Calculated properties

formula, symmetry, theory, energy of formation [eV per atom]
Mg6Cu2AuBi3, Immm, PET-MAD-S 1.6 (machine-learned potential), -0.09